First-principles data

HSE run on NbSe2Cl2, sheet, in-plane uniaxial ε = -1%, ⊥ shortest lattice translation finished: calculated min. direct gap = 2.198 eV, energy relative to the unstrained structure = 0.827 meV per atom, σ_2D (uniaxial, tensile positive) = -0.610 N/m